First-principles data

| compound | space group | case | method | remark | mean electron mass [m_e] |
|---|---|---|---|---|---|
| BiSbO4 | P1 | - | AM05 | - | 0.97 |
| ThOHCl | R-3m | - | vdW-DF2 | doubtful | 4.37 |
| Zn4Cd3Te7 | R3m | - | HSE06 | - | 0.11 |
| Sc2AgLiSe3Te | P1 | - | vdW-DF-cx | - | 1.04 |
| YLi2SbTe2Se2 | P2/m | - | GGA-PBEsol | doubtful | 0.31 |
| K5PS | P4/mmm | - | GGA-PBEsol | - | 0.20 |
| TiSi6C7 | R3m | - | TASK | - | 0.99 |
| BSi2P | I-42d | - | r²SCAN | doubtful | 0.30 |
| GaInNa2H4 | Amm2 | - | TASK | - | 0.38 |
| RbYTe2 | R-3m | - | GGA-PBEsol | - | 0.45 |
| RbN3 | R-3m | - | SG4 | - | 1.03 |
| NaBaAgPbSe4 | I-4 | - | r²SCAN | - | 0.33 |
| Rb2NaInICl3 | Pm | - | GGA-PBEsol | - | 0.68 |
| MnCu2SiSe4 | Fmm2 | - | HSE06 | - | 0.24 |
| Zn3GaAlO6 | R3m | - | LDA | - | 0.24 |
| Zn2CdSTe2 | I-4m2 | - | TASK | - | 0.17 |
| Hf3S4Se2 | Cm | - | HSE06 | doubtful | 0.57 |
| FeLaCa2O6 | Fm-3m | - | GGA-PBEsol | not the ground state | 0.90 |
| Ca4PBiBrCl | P2/m | - | r2SCAN+D3(BJ)-ATM | - | 0.40 |
| Zn2Pb2S3Te | Pm | - | HISS | doubtful | 0.46 |
| VZnAgSO3 | P1 | - | BLYP | - | 1.61 |
| MgCu2Sr2O2S2 | I4/mmm | - | GGA-PBEsol | - | 0.25 |
| Ag2SnGeBr6 | R3 | - | GGA-PBEsol | - | 0.71 |
| PbSb2O6-type CaSb2O6 | P-31m | ε_biax = -4.5% in the (0001) plane | mBJ | - | 0.60 |